Computed values

Crystal  Symmetry  System  Functional  Result
PbCd$_2$ZnSe$_4$ (010)  Cm  4.2 Å thick film  N12  electron affinity 2.81 eV
TaFe$_4$Al$_3$ (110)  P4/mmm  10.3 Å thick film  DFT-PBEsol  work function 4.72 eV